Computed values

Within PBE, Ti4ON4 (I4/m) (nonmagnetic calculation) is found to have a calculated band gap of 0.00 eV. Within r2SCAN, Cr3RhN (Pm-3m) is found to have a largest atomic moment of 2.32 μB, a magnetisation of 0.00 T, a size of the spin polarisation at Fermi level of 0.0 % and a lead of parallel spins over the best other order of -325 meV per magnetic atom. K3AuO (Pm-3m) was studied in HSE06, where its calculated band gap equals 1.47 eV. Within r2SCAN, K2PtCl6-type Rb2HfCl6 is found to have a density of 3.53 g/cm³, an energy above competing phases of -101 meV/atom and a cohesive energy of 4.03 eV/atom. Within r²SCAN+U+rVV10, ordered W0.5Mo0.5Br3 (P-31m) is found to have a volume of 29.8 Å³/atom. La2O(CN2)2 (C2/c) was studied in r²SCAN+rVV10, where its net magnetic moment equals 0.00 μB/atom. Within r²SCAN+D4, HfONH (Pnma) is found to have a calculated band gap of 2.95 eV. RhBe (Pm-3m) was studied in PBE, where its volume equals 10.7 Å³/atom. TaBS (Cmcm) was studied in r²SCAN+rVV10, where its volume equals 13.6 Å³/atom. Within PBE, half-Heusler LiAlGe is found to have a formation energy of -0.16 eV/atom. Within r²SCAN+rVV10, (ClO2)RuF6 (P2/c) is found to have a formation energy of -1.34 eV/atom. Within PBE, Sc2Zr2NbGa3 (I4/m) is found to have a shear modulus of 51 GPa and a Young's modulus of 131 GPa.